Calculated properties

r²SCAN gives In2CuRh4Ni in P4/mmm, #123 a μ0M of 0.26 T and a spin polarization ratio at the Fermi level of -24 %.
r²SCAN+rVV10 predicts that AmCuCs2Cl6 in Fm-3m, #225 has an imaginary part of the dielectric constant due to interband transitions at 0.5 eV of 6.0, an imaginary part of the dielectric constant due to interband transitions at 0.75 eV of 2.6, an imaginary part of the dielectric constant due to interband transitions at 1 eV of 0.25, an imaginary part of the dielectric constant due to interband transitions at 1.25 eV of 0.16, an imaginary part of the dielectric constant due to interband transitions at 1.5 eV of 0.11 and an imaginary part of the dielectric constant due to interband transitions at 2 eV of 0.00.
r²SCAN gives NiAgS2 in R-3m, #166 a reflection dip wavelength λ_dip of 670 nm and a reflectance at the dip of 32 %.
r²SCAN+rVV10 predicts that AcNaCl4 in I41/amd, #141 has a minimum Ac–Cl interatomic distance of 2.99 angstrom and a minimum Na–Cl interatomic distance of 3.00 angstrom.